{"compound": "Ca4Au5In(110)", "space_group": "P4/mmm, #123", "system": "7.6 Å thick", "method": "HISS", "DOS within ~0.2 eV of EF [states/eV per atom]": 0.449}